Relaxed structures from a DFT study of AlH(CH3)2 adsorbed on Al/Sc-terminated Al3Sc(111) precovered with 8.6 Br per nm²

They can include metastable forms and reference structures, such as a clean host or a free molecule. Learned potentials proposed many of the starting structures, and made any amorphous part.

A slab (Al49Br10C2H7Sc16), relaxed in rev-vdW-DF2 with the first 32 atoms held:
84
Lattice="11.5808 0 0 -5.7904 10.0292 0 0 0 27.5" pbc="T T F"
Sc 0 0 6
Al 2.895 0 6
Sc 5.79 0 6
Al 8.686 0 6
Al -1.448 2.507 6
Al 1.448 2.507 6
Al 4.343 2.507 6
Al 7.238 2.507 6
Sc -2.895 5.015 6
Al 0 5.015 6
Sc 2.895 5.015 6
Al 5.79 5.015 6
Al -4.343 7.522 6
Al -1.448 7.522 6
Al 1.448 7.522 6
Al 4.343 7.522 6
Al 1.448 0.836 8.364
Al 4.343 0.836 8.364
Al 7.238 0.836 8.364
Al 10.133 0.836 8.364
Sc 0 3.343 8.364
Al 2.895 3.343 8.364
Sc 5.79 3.343 8.364
Al 8.686 3.343 8.364
Al -1.448 5.85 8.364
Al 1.448 5.85 8.364
Al 4.343 5.85 8.364
Al 7.238 5.85 8.364
Sc -2.895 8.358 8.364
Al 0 8.358 8.364
Sc 2.895 8.358 8.364
Al 5.79 8.358 8.364
Al 0.047 1.629 10.725
Al 5.801 1.679 10.701
Sc 8.698 1.675 10.723
Al -1.493 4.196 10.737
Al 1.474 4.21 10.744
Al 4.314 4.175 10.723
Al 2.905 6.651 10.725
Al -1.442 9.221 10.658
Al 1.422 9.208 10.711
Sc 2.93 1.677 10.784
Al 7.234 4.177 10.794
Al -2.888 6.662 10.761
Sc -0.013 6.708 10.779
Sc 5.77 6.677 10.765
Al -4.36 9.19 10.754
Al 4.355 9.23 10.755
Al 7.137 2.435 13.012
Al 1.418 2.529 13.003
Al -1.37 2.557 12.963
Al 5.763 4.923 13.044
Al 0.007 4.964 13.003
Al -4.332 7.541 12.999
Al 4.238 7.544 13
Al 1.47 7.614 12.997
Al -2.843 9.944 12.98
Sc 5.737 0.027 13.084
Al 8.64 0.022 13.06
Al -1.542 7.584 13.08
Al 4.393 2.526 13.288
Sc 2.877 5.015 13.261
Sc 8.674 4.995 13.286
Sc 5.783 10.021 13.269
H 4.757 0.869 14.579
Br 1.238 1.476 15.189
Br 9.593 3.228 15.202
Br 6.776 4.864 15.249
Br 1.006 4.957 15.23
Br 3.854 6.588 15.226
Br 6.743 8.276 15.227
Br 0.783 8.581 15.224
Br -1.912 6.633 15.279
Br 3.856 10.027 15.266
Br 3.942 3.217 15.942
Al 5.01 1.02 16.349
H 7.465 1.92 16.371
H -2.724 9.329 16.67
C 6.758 1.492 17.092
C -2.013 9.867 17.308
H 7.239 0.62 17.562
H 6.593 2.251 17.877
H -1.437 9.119 17.878
H 3.193 0.431 18.032

A slab (Al49Br10C2H7Sc16), relaxed in rev-vdW-DF2 with the first 32 atoms held:
84
Lattice="11.5808 0 0 -5.7904 10.0292 0 0 0 27.5" pbc="T T F"
Sc 0 0 6
Al 2.895 0 6
Sc 5.79 0 6
Al 8.686 0 6
Al -1.448 2.507 6
Al 1.448 2.507 6
Al 4.343 2.507 6
Al 7.238 2.507 6
Sc -2.895 5.015 6
Al 0 5.015 6
Sc 2.895 5.015 6
Al 5.79 5.015 6
Al -4.343 7.522 6
Al -1.448 7.522 6
Al 1.448 7.522 6
Al 4.343 7.522 6
Al 1.448 0.836 8.364
Al 4.343 0.836 8.364
Al 7.238 0.836 8.364
Al 10.133 0.836 8.364
Sc 0 3.343 8.364
Al 2.895 3.343 8.364
Sc 5.79 3.343 8.364
Al 8.686 3.343 8.364
Al -1.448 5.85 8.364
Al 1.448 5.85 8.364
Al 4.343 5.85 8.364
Al 7.238 5.85 8.364
Sc -2.895 8.358 8.364
Al 0 8.358 8.364
Sc 2.895 8.358 8.364
Al 5.79 8.358 8.364
Al 0.036 1.623 10.728
Sc 2.893 1.655 10.725
Al 5.779 1.662 10.739
Al -1.5 4.181 10.745
Al 1.451 4.198 10.735
Al 4.308 4.167 10.69
Al 2.901 6.664 10.707
Al -4.373 9.178 10.75
Al -1.424 9.235 10.72
Al 1.39 9.228 10.739
Sc 8.691 1.68 10.753
Al 7.227 4.185 10.769
Al -2.888 6.649 10.764
Sc -0.006 6.695 10.756
Sc 5.774 6.676 10.77
Al 4.362 9.235 10.753
Al -1.349 2.548 12.999
Al 1.476 2.517 13.048
Al 7.12 2.496 13.002
Al 4.32 2.644 13.002
Al -0.004 4.965 12.989
Al -4.314 7.549 13.006
Al -1.516 7.559 13.043
Al 1.468 7.635 12.97
Al 4.258 7.559 12.989
Al -2.833 9.975 13.009
Al 2.891 10.02 13.037
Al 5.738 4.94 13.078
Sc 2.862 5.05 13.153
Sc 0.054 0.002 13.302
Sc 8.65 4.966 13.299
Sc 5.727 0.1 13.354
H 4.005 0.515 14.516
Br 9.577 3.205 15.238
Br 1.069 4.858 15.185
Br 3.869 6.522 15.188
Br -1.912 6.566 15.243
Br 0.809 8.312 15.21
Br 1.287 1.526 15.316
Br 6.716 4.887 15.292
Br -4.764 8.302 15.257
Br 3.884 9.973 15.258
Br 6.547 1.492 15.755
H 3.824 3.8 16.136
Al 4.147 1.207 16.297
C 3.779 3.032 16.919
H -1.644 8.717 17.015
H 2.802 3.109 17.419
C -1.913 9.684 17.457
H 4.565 3.279 17.655
H -2.966 9.63 17.776
H -1.297 9.828 18.36

A slab (Al49Br10C2H7Sc16), relaxed in rev-vdW-DF2 with the first 32 atoms held:
84
Lattice="11.5808 0 0 -5.7904 10.0292 0 0 0 27.5" pbc="T T F"
Sc 0 0 6
Al 2.895 0 6
Sc 5.79 0 6
Al 8.686 0 6
Al -1.448 2.507 6
Al 1.448 2.507 6
Al 4.343 2.507 6
Al 7.238 2.507 6
Sc -2.895 5.015 6
Al 0 5.015 6
Sc 2.895 5.015 6
Al 5.79 5.015 6
Al -4.343 7.522 6
Al -1.448 7.522 6
Al 1.448 7.522 6
Al 4.343 7.522 6
Al 1.448 0.836 8.364
Al 4.343 0.836 8.364
Al 7.238 0.836 8.364
Al 10.133 0.836 8.364
Sc 0 3.343 8.364
Al 2.895 3.343 8.364
Sc 5.79 3.343 8.364
Al 8.686 3.343 8.364
Al -1.448 5.85 8.364
Al 1.448 5.85 8.364
Al 4.343 5.85 8.364
Al 7.238 5.85 8.364
Sc -2.895 8.358 8.364
Al 0 8.358 8.364
Sc 2.895 8.358 8.364
Al 5.79 8.358 8.364
Al 0.003 1.649 10.706
Al -1.504 4.201 10.725
Al 1.461 4.212 10.716
Al 4.309 4.167 10.728
Al 7.262 4.228 10.71
Al 2.92 6.648 10.711
Sc 5.776 6.674 10.734
Al -4.39 9.186 10.688
Al 4.344 9.206 10.743
Al 5.802 1.635 10.757
Sc 2.879 1.661 10.769
Sc 8.68 1.679 10.769
Al -2.905 6.697 10.773
Sc 0.006 6.694 10.763
Al -1.442 9.224 10.757
Al 1.404 9.2 10.751
Al 1.36 2.532 12.964
Al -1.431 2.602 12.991
Al 4.368 2.553 12.999
Al 7.156 2.564 13.021
Al 0.006 4.968 12.981
Al 5.812 4.955 13.022
Al -1.507 7.547 12.998
Al 1.541 7.57 13.036
Al -4.383 7.655 13.011
Al 2.908 9.968 13.009
Al 4.355 7.501 13.102
Al -2.932 9.94 13.078
Sc 11.552 0.019 13.16
Sc 2.908 5.015 13.202
Sc 5.786 0.001 13.312
Sc 8.643 5.079 13.286
H 4.268 6.872 14.724
Br 0.959 1.548 15.173
Br 9.591 3.383 15.239
Br 3.829 3.456 15.211
Br 1.04 5.095 15.193
Br -2.027 6.743 15.232
Br 3.866 0.058 15.293
Br 6.808 1.666 15.254
Br 0.97 8.339 15.279
Br 3.979 9.84 15.263
Br 6.593 5.239 15.55
H -4.435 8.707 16.14
Al 5.061 7.125 16.31
C 6.464 8.348 16.923
H 3.181 5.554 17.24
H 6.048 9.226 17.444
C 3.705 6.464 17.561
H 7.076 7.784 17.65
H 2.945 7.242 17.74
H 4.195 6.251 18.526

A slab (Al49Br10C2H7Sc16), relaxed in rev-vdW-DF2 with the first 32 atoms held:
84
Lattice="11.5808 0 0 -5.7904 10.0292 0 0 0 27.5" pbc="T T F"
Sc 0 0 6
Al 2.895 0 6
Sc 5.79 0 6
Al 8.686 0 6
Al -1.448 2.507 6
Al 1.448 2.507 6
Al 4.343 2.507 6
Al 7.238 2.507 6
Sc -2.895 5.015 6
Al 0 5.015 6
Sc 2.895 5.015 6
Al 5.79 5.015 6
Al -4.343 7.522 6
Al -1.448 7.522 6
Al 1.448 7.522 6
Al 4.343 7.522 6
Al 1.448 0.836 8.364
Al 4.343 0.836 8.364
Al 7.238 0.836 8.364
Al 10.133 0.836 8.364
Sc 0 3.343 8.364
Al 2.895 3.343 8.364
Sc 5.79 3.343 8.364
Al 8.686 3.343 8.364
Al -1.448 5.85 8.364
Al 1.448 5.85 8.364
Al 4.343 5.85 8.364
Al 7.238 5.85 8.364
Sc -2.895 8.358 8.364
Al 0 8.358 8.364
Sc 2.895 8.358 8.364
Al 5.79 8.358 8.364
Sc 2.878 1.642 10.708
Al -1.463 4.181 10.713
Al 1.481 4.193 10.74
Al 4.341 4.18 10.729
Al 7.263 4.212 10.684
Al 2.905 6.649 10.666
Al -2.882 6.666 10.744
Sc 5.775 6.674 10.742
Al -4.411 9.174 10.729
Al -1.409 9.224 10.737
Al 0.016 1.639 10.757
Al 5.787 1.66 10.777
Sc 8.676 1.7 10.788
Sc 0.012 6.683 10.789
Al 1.416 9.202 10.778
Al 4.343 9.223 10.758
Al 4.332 2.587 12.942
Al 4.234 7.537 12.926
Al -1.377 2.575 13.017
Al 0.078 4.945 13.018
Al 7.24 7.515 13.035
Al -1.506 7.558 13.014
Al -2.919 9.93 12.968
Al 2.887 10.018 13.033
Al 1.48 2.523 13.05
Al 7.147 2.604 13.081
Al 5.858 4.983 13.11
Al 1.536 7.572 13.094
Sc -2.854 5.029 13.182
Sc 2.961 5.024 13.196
Sc 5.759 0.047 13.324
Sc 5.767 10.019 13.305
Br 9.445 3.411 15.214
Br 1.199 5.067 15.241
Br -2.097 6.645 15.225
Br 6.425 8.147 15.24
Br 9.537 0.019 15.275
Br 3.736 0.106 15.258
Br 0.908 1.692 15.261
Br 6.494 1.873 15.317
Br 4.674 5.135 15.31
Br 0.853 8.382 15.287
H 2.888 3.09 17.354
H 4.589 2.942 17.86
H 1.908 0.015 18.101
Al 3.379 0.657 18.119
C 3.562 2.615 18.085
H -0.994 8.506 18.189
H 0.077 9.932 18.161
C -0.873 9.537 18.556
H 3.298 3.034 19.073
H -0.757 9.473 19.653
